Calculated properties

[binary-encounter-Bethe (BEB) theory on G0W0 levels//ωB97X-D3(BJ)] gaseous TiCp2, name: bis(cyclopentadienyl)titanium (remark: not checked against measurements): electron-impact total ionization cross section (TICS) at 8 eV = 0.372 Å², electron-impact total ionization cross section (TICS) at 10 eV = 1.63 Å², electron-impact total ionization cross section (TICS) at 12 eV = 3.37 Å², electron-impact total ionization cross section (TICS) at 15 eV = 6.73 Å², electron-impact total ionization cross section (TICS) at 20 eV = 12.8 Å², electron-impact total ionization cross section (TICS) at 30 eV = 21.3 Å²
[transition-state theory on RPBE with r²SCAN+rVV10's prefactor] a single In adatom on Al(111) (remark: the same calculation in r2SCAN+rVV10 missed its lab check on barriers; only a scale, as the barrier is under 3 kT): adatom hop rate per path along the easy diffusion direction at 25 °C = 3.2e+11 s⁻¹, adatom hop rate per path along the easy diffusion direction at 100 °C = 4e+11 s⁻¹, adatom hop rate per path along the easy diffusion direction at 250 °C = 5.2e+11 s⁻¹, adatom hop rate per path along the easy diffusion direction at 400 °C = 6e+11 s⁻¹
[PBEsol] Mn substituting for Al at the coincidence interface of Al-terminated θ-CuAl2(001) with Ti(0001), interfacial solute density of one atom per 1.08 nm², 3:15 surface cells in coincidence at 15°, titanium layer strained by 0.1% and -3.6% (remark: the same calculation in r2SCAN missed its lab check; an idealized interface, with no sites tried inside the Ti; the partner has distorted; the interface was relaxed in a higher electronic state; the conductor would break within itself first; the fracture surfaces are metastable): Rice-Wang change in cleavage work per impurity atom (negative when embrittling), impurity left on the CuAl2 side of the cleaved interface = 0.04 eV
[r²SCAN on HSE06 geometries] hexagonal GaN, Al_Ga–Fe_Ga complex, charge 0, spin 5/2, about C1 symmetry, nucleus: Al with 4 N at 1.89 to 1.91 Å, part of the defect, 3.18 Å from the atom with the most spin: ²⁷Al quadrupolar coupling constant = 0.81 MHz, net unpaired spin inside the atomic Voronoi polyhedron = 0.011 electrons
[HSE06] interstitial H near the interface of SiO2 on the polar faces of Al0.25Ga0.75N, 1.0 Å into the amorphous SiO2 from interface 1, the metal face, (0001), of Al0.25Ga0.75N against SiO2, bonded to 1 O at charge +1, bonded to 1 Ga at charge -1 (remark: one site in one model; this method missed its lab check): energy of the +1/-1 transition level relative to the valence-band edge of Al0.25Ga0.75N = 2.83 eV, CTL (+1/-1) depth below the Al0.25Ga0.75N CBM = 0.89 eV, thermodynamic transition level ε(+1/-1) relative to the valence band maximum of amorphous SiO2 = 3.83 eV, E_c − E(+1/-1), amorphous SiO2 = 3.64 eV
[HSE06 on r²SCAN geometries] a-In–Ga–Zn–O with cation ratio In:Ga:Zn = 1:3:2, In atom (bonded to 5 O; to 6 O without the defect; 3.11 Å from the defect) at interstitial H (charge +1; as a hydroxyl; nearest metals Ga at 2.4 Å, Ga at 2.5 Å, Ga at 2.5 Å, Zn at 2.6 Å and In at 3.1 Å) (remark: such values missed their lab check, which had only other elements; a learned potential made the glass): ¹¹⁵In nuclear quadrupole coupling constant (C_Q) = -381 MHz
[HSE06] 4H-SiC, defect pair of Si-site P and Si-site vanadium, 4H polytype, charge 0, spin 1, on the quasi-cubic site of Si and the quasi-cubic site of Si, about C1 symmetry, nucleus: V with 4 C at 2.01 to 2.06 Å, part of the defect and with the most spin (remark: transition-metal guests' couplings missed their lab check; the orbital term is left out, and may be large): isotropic hyperfine constant a_iso of vanadium-51 = -69.9 MHz, axial anisotropy (A_∥ − A_iso)/2 of the ⁵¹V hyperfine tensor = 7.72 MHz
[rev-vdW-DF2//r²SCAN+rVV10] pyridine adsorbed on hydroxylated α-Al2O3(1-102), with 4.1 terminal OH and 4.1 bridging OH per nm², molecular adsorption, coverage 0.82 nm⁻² (remark: not checked against measurements): electronic adsorption energy ΔE_ads, exothermic negative = -1.44 eV
[r²SCAN] wurtzite ZnO, Cu_Zn–v_O complex, total spin moment of 1 μB in the 0 charge state and 0 μB in the -1 charge state (remark: one charge is never the lowest (negative U); such energies were too low in their lab check): vertical photoionization energy for electron emission from charge state -1 = 1.04 eV, vertical luminescence energy for valence-band hole capture, initial defect charge -1 = 0.22 eV
[HSE06-D3(BJ) on r²SCAN+rVV10 geometries] one F atom on free-standing graphene with a single C vacancy whose 3 rim atoms are replaced by N (remark: barely checked against measurements): adsorption energy at the most favorable site (isolated-atom reference, positive if exothermic) = 2.41 eV, E(adsorbed) − E(sheet) − ½E(F2), deepest site = -1.65 eV, energy relative to an adatom on the pristine sheet, at its deepest site = -1.17 eV
[HSE06] Ge dangling bond backed by Si_2Ge, with added F, in the interface region of SiO2 on a strain-relaxed Si0.75Ge0.25(001) substrate, distance from interface 1 into the Si0.75Ge0.25: 0.9 Å (remark: one site in one model; the site was built around H, so may be tight; a lower structure may be missing; not checked against measurements): binding energy of F relative to a free F atom (positive if bound), charge state 0 before and after binding = 4.84 eV, F BE w.r.t. isolated atom (Fermi level at Si0.75Ge0.25 VB maximum, positive = bound) = 4.84 eV, BE w.r.t. free F atom (positive = bound, midgap E_F in Si0.75Ge0.25) = 4.82 eV, fluorine binding energy referenced to the isolated atom in the n-type limit (Fermi energy at the CBM of Si0.75Ge0.25, positive if favorable) = 4.32 eV
[G0W0@ωB97X-D3(BJ)//ωB97X-D3(BJ)] gaseous RhHCl2, name: dichlorohydridorhodium (remark: not checked against measurements; a ground state's spin is unsure): ionisation energy of occupied level 19, counted from the highest, degenerate levels grouped = 25.2 eV
[rev-vdW-DF2] 2-atom nickel cluster adsorbed on the α-cristobalite SiO2(101) surface bearing 2.4 trimethylsiloxy and 2.4 OH groups per nm², without surface reaction (remark: the same calculation in r2SCAN+rVV10 missed its lab check; an atom lies within the surface; rests on an intact structure that is metastable against reacting with the surface): energy difference between heaped or upright and flat-lying structures (former minus latter) = 0.19 eV
[PBEsol on r²SCAN geometries] Ru at an Ti site in a-TiSi, averaged over sites (remark: not checked against measurements; a learned potential made the glass; some hops differ from the host atom's; sites were chosen for an easy hop of the host's atom): dopant–vacancy pair binding energy, adjacent Ti vacancy, positive if attractive = -0.33 eV, excess activation energy of vacancy-mediated hopping over Ti's own (hop barrier difference less vacancy binding) = 0.24 eV
[transition-state theory on RPBE with r²SCAN+rVV10's prefactor] single Ti atom adsorbed at the B step edge (triangular microfacet) of Os(0001) (remark: the same calculation in r2SCAN+rVV10 missed its lab check on barriers; the prefactor is assumed, and may be tenfold off): step-down rate per path via exchange with a step-edge atom at 25 °C = 1.2e-09 s⁻¹, step-down rate per path via exchange with a step-edge atom at 100 °C = 2.5e-05 s⁻¹, step-down rate per path via exchange with a step-edge atom at 250 °C = 2.1 s⁻¹, step-down rate per path via exchange with a step-edge atom at 400 °C = 1100 s⁻¹
[PBE0-D3(BJ)/SMD//B3LYP-D4] aqueous cleavage of the Si-O bond of Si-OH at a corner of the cube Si8O12, whose other corners bear H (a cluster model of SiO2) by water, associative reaction in pure water with 3 more waters included explicitly (remark: this method missed its lab check; in ωB97M-V/SMD it lies below a neighboring minimum, so is no barrier from that side): Gibbs free energy of TS2 (2 H transfers) relative to the separated reactants at 25 °C = 85.5 kJ mol⁻¹, TS3 Gibbs energy vs. free reactants (2 H transfers, 25 °C) = 83.4 kJ mol⁻¹